DFT results

Ca2ScOsO6 (space group P21/c); r²SCAN; largest altermagnetic splitting between spin-up and spin-down bands: 0.08 eV; avg. altermagnetic splitting ΔE_avg: 0.017 eV; stabilization energy of the best altermagnetic state over the best non-altermagnetic state: 1.3 meV per magnetic atom
NaAlO2 (space group P3121); r²SCAN; density: 2.81 g cm⁻³; energy above the convex hull of competing phases: 60 meV per atom; cohesive energy (E_coh): 5.34 eV per atom [lab value: NaAlO2 (β, Pna21): density = 2.74 g/cm³]
MgSn2F6 (space group Pnnm); GGA-PBE; density: 3.27 g cm⁻³; energy above the convex hull of competing phases: 12 meV per atom; cohesive energy (E_coh): 4.32 eV per atom
Hf7 N4 O8 (space group P1), compare: mixture; RPBE against the same mixture; RPBE reaction energy for formation from the competing phases: 36 meV per atom
KMn4Sb2As (space group P4/mmm); r²SCAN; largest site-resolved magnetic moment: 4.08 μB; magnetisation μ_0M: 0.00 T; energy advantage of parallel spin alignment over the best alternative arrangement: -316 meV per magnetic atom
KCoO2 (space group P41212); a study of an altermagnet's splitting in HSE06 (with r2SCAN+U's k-mesh correction); average altermagnetic spin splitting (HSE06): 0.025 eV
Cr1 Li4 N3 (space group C2/m); r²SCAN; Debye velocity v_D: 4.60 km s⁻¹; fastest elastic wave speed in any crystal direction: 8.28 km s⁻¹; minimum acoustic velocity v_min over all propagation directions: 3.32 km s⁻¹; characteristic acoustic impedance of the polycrystalline material: 19.1 MRayl; Cahill minimum thermal conductivity κ_min at 300 K: 1.46 W/m·K
Be3 F10 Mg2 (space group Pmm2); GGA-PBE; E_form: -3.30 eV per atom
O48 Pr4 Ra9 W11 (space group P1); r²SCAN; density: 7.30 g cm⁻³; energy above the convex hull of competing phases: 12 meV per atom
NiFeO2(OH)2 (space group Fdd2); r2SCAN+U; E_form: -1.23 eV per atom
CsFe2O4 (space group C2); r2SCAN+U; largest site-resolved magnetic moment: 3.41 μB; magnetisation μ_0M: 0.00 T; energy advantage of parallel spin alignment over the best alternative arrangement: -178 meV per magnetic atom
Rb5Ni2Au3O10 (space group P1); r2SCAN+U; mean atomic volume: 21.9 Å^3/atom
TlTaKrCl6 (space group F-43m); evGW0 from PBE; evGW0 direct band gap: 5.26 eV
BaCeYb2O5 (space group Cmc21); r2SCAN+U; density: 8.07 g cm⁻³; energy above the convex hull of competing phases: -17 meV per atom; N(E_F): 1.05 per eV per atom
Fe1 H3 K1 (space group P63/mmc); r²SCAN; density: 2.49 g cm⁻³; energy above the convex hull of competing phases: 29 meV per atom; cohesive energy (E_coh): 2.61 eV per atom; N(E_F): 0.31 per eV per atom
Ce1 Pt1 Si1 (space group P-6m2); GGA-PBE; density: 9.75 g cm⁻³; energy above the convex hull of competing phases: 11 meV per atom; cohesive energy (E_coh): 5.91 eV per atom; N(E_F): 1.33 per eV per atom